transition-state theory on HSE06-D3(BJ)//r2SCAN+rVV10 with a ωB97M-V cluster correction gives the etch step (*Si)2(*SiCl)Si• + IF5(g) → (*Si)2(*SiCl)SiF + IF4(g) (the dangling bond taking F from IF5) on Si(100)-(2×1):Cl with one Cl on each dimer atom (1.18 nm² surface cell) (remark: r2SCAN+rVV10 missed its lab check on barriers; semilocal DFT tends to lower or remove radicals' barriers) a log10 of the rate of crossing the barrier in s⁻¹ (from the gas at 1 Torr, per free site, 25 °C) of 0.0, a log10 of the rate of crossing the barrier in s⁻¹ (from the gas at 1 Torr, per free site, 250 °C) of 1.0, a log10 of the rate of crossing the barrier in s⁻¹ (from the gas at 1 Torr, per free site, 600 °C) of 1.7, a log10 of the rate constant of crossing the barrier in s⁻¹ (from the adsorbed state, 25 °C) of 7.5, a log10 of the rate constant of crossing the barrier in s⁻¹ (from the adsorbed state, 250 °C) of 10.0 and a log10 of the rate constant of crossing the barrier in s⁻¹ (from the adsorbed state, 600 °C) of 11.3. transition-state theory on HSE06-D3(BJ)//r2SCAN+rVV10 predicts that the etch step (*O)3ZrF + H2O(g) → (*O)2ZrF(OH)···*OH (H2O adding across the Zr-O back bond; Zr in place of the reacting Si atom) on (101) surface of α-cristobalite SiO2 with a single-silanol density of 4.9 nm⁻² (1.63 nm² surface cell) (remark: r2SCAN+rVV10 missed its lab check on barriers) has a log10 of the rate of crossing the barrier in s⁻¹ (from the gas at 1 Torr, per free site, 250 °C) of 3.7, a log10 of the rate of crossing the barrier in s⁻¹ (from the gas at 1 Torr, per free site, 600 °C) of 3.2, a log10 of the rate constant of crossing the barrier in s⁻¹ (from the adsorbed state, 25 °C) of 0.7, a log10 of the rate constant of crossing the barrier in s⁻¹ (from the adsorbed state, 250 °C) of 6.0 and a log10 of the rate constant of crossing the barrier in s⁻¹ (from the adsorbed state, 600 °C) of 8.8. transition-state theory on HSE06-D3(BJ)//r2SCAN+rVV10 with a ωB97M-V cluster correction predicts that the reaction PH3(g) → PH2* + H* (dissociative adsorption; PH2 goes to the Si atom and H to the Ge atom) at two bonded surface atoms (bare Si and bare Ge) on hydrogen-passivated silicon (110) surface outside the reaction site (1.25 nm² surface cell) (remark: r2SCAN+rVV10 missed its lab check on barriers) has a log10 of the rate of crossing the barrier in s⁻¹ (from the gas at 1 Torr, per free site, 400 °C) of 2.2, a log10 of the rate of crossing the barrier in s⁻¹ (from the gas at 1 Torr, per free site, 600 °C) of 2.2, a log10 of the rate of crossing the barrier in s⁻¹ (from the gas at 1 Torr, per free site, 800 °C) of 2.2, a log10 of the rate of crossing the barrier in s⁻¹ (from the gas at 1 Torr, per free site, 1000 °C) of 2.3, a log10 of the rate constant of crossing the barrier in s⁻¹ (from the adsorbed state, 400 °C) of 5.6 and a log10 of the rate constant of crossing the barrier in s⁻¹ (from the adsorbed state, 600 °C) of 7.2. transition-state theory on rev-vdW-DF2//r2SCAN+rVV10 gives the etch step (*N)2SiF2 + HF(g) → (*N)SiF3 + *NH (HF breaking the Si-N back bond, with a neighbouring group of the surface as the proton's relay; once the site has reacted with 1 HF) on a-Si3N4 with 4.3 NH2/nm² and 4.3 NH/nm² (at the Si atom initially bonded to two F (1.59, 1.61 Å) and two N (1.73, 1.75 Å), 1.73 Å bond cleaved, 1.16 nm² surface cell) (remark: r2SCAN+rVV10 missed its lab check on barriers; its edge-sharing tetrahedra may be unusually reactive; one patch of a glass that a learned potential made; one site of one small amorphous model; the surface is metastable, as it has a lower form) a log10 of the rate of crossing the barrier in s⁻¹ (from the gas at 1 Torr, per free site, 25 °C) of -18.7, a log10 of the rate of crossing the barrier in s⁻¹ (from the gas at 1 Torr, per free site, 250 °C) of -9.8, a log10 of the rate of crossing the barrier in s⁻¹ (from the gas at 1 Torr, per free site, 600 °C) of -5.1, a log10 of the rate constant of crossing the barrier in s⁻¹ (from the adsorbed state, 25 °C) of -18.4, a log10 of the rate constant of crossing the barrier in s⁻¹ (from the adsorbed state, 250 °C) of -5.5 and a log10 of the rate constant of crossing the barrier in s⁻¹ (from the adsorbed state, 600 °C) of 1.5.